Calculated properties

diamond cubic silicon (Fd-3m, no. 227), interstitial tantalum atom (Ta$_{\mathrm{i}}$), charge 0, spin 1/2, about C3v symmetry, nucleus: Si with 4 Si at 2.32 to 2.35 Å, 4.84 Å from the atom with the most spin by r2SCAN on HSE06 geometries (remark: sensitive to the k-mesh) => spin density integrated over the atom's Voronoi cell 0.030 electrons